DFT results

Within HISS, CuTi [Cmmm] is found to have a calculated band gap of 0.0 eV.

Cr<sub>5</sub>W<sub>3</sub> [P4/mmm] was studied in HSE06, where its calculated band gap equals 0.0 eV.

WTi [Pmm2] was studied in HISS, where its calculated band gap equals 0.0 eV.

Within PBEsol, Mo5PtAl2 [P-4m2] is found to have a calculated band gap of 0.0 eV.